DFT results

crystal	symmetry	functional	surface energy [J/m2]
Bi4In4Ba3(011) slab	Immm, #71	r2SCAN+rVV10	0.5